r²SCAN+rVV10 predicts that the reaction O-H* + O-Pd(hfac)* → (O)2Pd* + Hhfac (later ligand exchange; following O-H* + Pd(hfac)2 → O-Pd(hfac)* + Hhfac; the grafted Pd is bonded to one O and one OH of the surface) on a-SiO₂ at a surface coverage of 4.1 OH/nm² (periodic cell with a 1.45 nm² cross section) (remark: one patch of a glass that a learned potential made) has a zero-point correction to the activation barrier (from the start of the path) of -0.08 eV. RPBE on rescaled r²SCAN geometries gives a free-standing 0.8 nm thick (100) film of CuAl2 (I4/mcm) (8 atomic layers, both faces Al-terminated and cut 1.09 Å above the next Al layer, with 3.5 N atoms/nm² adsorbed in an ordered layer on the top face) (remark: not checked against measurements; partly reconstructed from the ideal cut) an E_ads per N atom (vs. ½ N₂, negative = exothermic, ZPE excluded) of -0.65 eV. r²SCAN predicts that a Ga atom (bonded to 4 O; to 5 O without the defect; 2.29 Å from the defect) at an O vacancy (charge +2; the missing O was bonded to 4 Ga; nearest metals Ga at 2.1 Å, Ga at 2.2 Å, Ga at 2.3 Å, Ga at 2.5 Å and Ga at 3.4 Å) in am-Ga₂O₃ (remark: such values missed their lab check; a learned potential made the glass) has a ⁷¹Ga C_Q of -22.9 MHz and an asymmetry parameter of the nuclear quadrupole interaction of 0.41. r²SCAN-D4//ωB97X-D3(BJ) gives the gas-phase insertion pathway from Nb(CH₃)₃Cl₂ + SiF₂ to Nb(SiClF₂)(CH₃)₃Cl (remark: the same calculation in ωB97M-V missed its lab check on transition metals' reaction enthalpies) a 298 K reaction enthalpy of -106.4 kJ/mol.